Simulation summary

rev-vdW-DF2 gives the band of the Si-O stretch of OH bonded to Hf and Si (one mode per cell) at the reacting site after the step Si-O-H* + HfCl4 → Si-O-HfCl3* + HCl (earlier: SiCl4 binds at O-H and loses Cl as HCl, then H2O replaces the grafted group's Cl with OH, releasing HCl (three times)) on (101)-oriented alpha-cristobalite SiO2 with 4.9 Q3 Si-OH surface sites per nm² (in-plane cell area of 1.6 nm²) (remark: the product may have lower forms) an average bond length for the stretching mode of 1.686 Å. GGA-PBEsol predicts that the band of the N-C stretch of CH2 bonded to N and Ru (mixed with the N-C stretch of CH3 bonded to N; one mode per cell) at the reacting site after the step NMe2* → MeN=CH2* + H* (earlier: NMe2 is adsorbed alone) on bare ruthenium (0001) substrate (in-plane cell area of 1.0 nm²) (remark: the product may have lower forms) has an average bond length for the stretching mode of 1.439 Å. GGA-PBEsol predicts that the band of the O-H stretch of weakly hydrogen-bonded OH bonded to two Hf (the higher in wavenumber of 2 such; one mode per cell) at the reacting site before the step O-HfCl3* + H2O → O-HfCl2(OH)* + HCl (earlier: HfCl4 binds at O-H and loses Cl as HCl) on amorphous HfO2 with 6.7 OH per nm² (1.2 nm² cell) (remark: one small patch, and a learned potential made the glass) has an average bond length for the stretching mode of 0.976 Å. r²SCAN+rVV10 predicts that the band of the C-C stretch of CH3 bonded to C (mixed with the antisymmetric deformation of CH3 bonded to C; one mode per cell) at the reacting site after the step Pt(MeCp)Me3 → Pt(MeCp)Me2* + Me* on bare iridium (111) substrate (in-plane cell area of 1.0 nm²) (remark: other bonds also changed, which the equation doesn't show; the product may have lower forms) has an average bond length for the stretching mode of 1.473 Å, a Cartesian IFC between the bonded atoms in the bond direction of 22.8 eV/Å² and a fraction of the band's vibrational character from the assigned motion of 23 %. GGA-PBEsol gives the band of the Co-C stretch of CH bonded to two C and Co (mixed with the motion of the slab's own bonds; one mode per cell) at the reacting site after the step aniline → NHPh* + H* (aniline dissociates at a bond to H) on bare cobalt (0001) substrate (in-plane cell area of 0.8 nm²) (remark: the product may have lower forms) an average bond length for the stretching mode of 1.977 Å. r²SCAN+rVV10 predicts that the band of the C-C stretch of CH3 bonded to C (the lower in wavenumber of 2 such; one mode per cell) at the reacting site after the step AsH2C(CH3)3(g) → AsHC(CH3)3* + H* (at two bonded surface atoms (bare Al and bare As)) on clean AlAs(110) (1.4 nm² cell) (remark: the product may have lower forms) has an average bond length for the stretching mode of 1.524 Å and a Cartesian IFC between the bonded atoms in the bond direction of 17.4 eV/Å². GGA-PBEsol gives the band of the C-O stretch of O bonded to C and two W (the lower in wavenumber of 2 such; one mode per cell) at the reacting site after the step Mo(CO)6 → Mo(CO)5* + CO* on bare W(110) (1.1 nm² cell) (remark: the product may have lower forms) an average bond length for the stretching mode of 1.395 Å. rev-vdW-DF2 gives the band of the symmetric Cu-Cl stretch of Cl bonded to two Cu (one mode per cell) at the reacting site after the step MoO2Cl2 → MoO2Cl* + Cl* on bare copper (110) substrate (in-plane cell area of 1.1 nm²) (remark: the product may have lower forms) an average bond length for the stretching mode of 2.248 Å. GGA-PBEsol gives the band of the O-H stretch of hydrogen-bonded OH bonded to Ga (one mode per cell) at the reacting site before the step O-HfCl3* + H2O → O-HfCl2(OH)* + HCl (earlier: HfCl4 binds at O-H and loses Cl as HCl) on amorphous InGaZnO4 with 6.9 OH/nm² (in-plane cell area of 1.2 nm²) (remark: one small patch, and a learned potential made the glass; other bonds also changed, which the equation doesn't show) an average bond length for the stretching mode of 0.988 Å. r²SCAN+rVV10 gives the band of the symmetric N-H stretch of hydrogen-bonded NH2 bonded to Hf and Si (one mode per cell) at the reacting site after the step N-H* + HfI4 → N-HfI3* + HI on β-Si3N4(0001) with 6.0 NH2 and 6.0 NH per nm² (1.5 nm² cell) (remark: the product may have lower forms) an average bond length for the stretching mode of 1.018 Å, a Cartesian IFC between the bonded atoms in the bond direction of 39.0 eV/Å² and a H-bond length, H to I or N of 2.37 Å. rev-vdW-DF2 gives the band of the symmetric N-C stretch of CH3 bonded to N (the lower in wavenumber of 2 such; one mode per cell) at the reacting site after the step Hf(NMe2)4 → Hf(NMe2)3* + NMe2* on adsorbate-free AlN(10-10) (in-plane cell area of 0.9 nm²) (remark: the product may have lower forms) an average bond length for the stretching mode of 1.483 Å. GGA-PBEsol predicts that the band of the Si-H stretch of SiH bonded to Ge and two Si (one mode per cell) beside the reacting site before the step SiH2Cl2(g) → SiHCl2* + H* (at two bonded surface atoms (bare Ge and bare Ge)) on otherwise H-terminated Si(110) (in-plane cell area of 1.3 nm²) has an average bond length for the stretching mode of 1.513 Å. r²SCAN+rVV10 gives the band of the symmetric Mo-N stretch of N bonded to two C and two Mo (mixed with the motion of the slab's own bonds; one mode per cell) at the reacting site before the step NMe2* → MeN=CH2* + H* (earlier: NMe2 is adsorbed alone) on bare Mo(110) (1.1 nm² cell) an average bond length for the stretching mode of 2.202 Å, a Cartesian IFC between the bonded atoms in the bond direction of 5.6 eV/Å² and a fraction of the band's vibrational character from the assigned motion of 45 %. r²SCAN+rVV10 gives the band of the symmetric P-H stretch of PH2 bonded to Ge (one mode per cell) at the reacting site after the step PH3(g) → PH2* + H* (at the two atoms of one dimer (bare Ge and bare Ge)) on clean, 2×1-reconstructed (001) face of germanium (in-plane cell area of 2.6 nm²) (remark: the product may have lower forms) an average bond length for the stretching mode of 1.424 Å and a Cartesian IFC between the bonded atoms in the bond direction of 19.5 eV/Å². rev-vdW-DF2 predicts that the band of the Mo-O stretch of O bonded to Mo (one mode per cell) at the reacting site after the step MoO2Cl* → MoO2* + Cl* (earlier: MoO2Cl2 dissociates at its bond to Cl) on bare rhodium (111) substrate (in-plane cell area of 1.0 nm²) (remark: the product may have lower forms) has an average bond length for the stretching mode of 1.707 Å.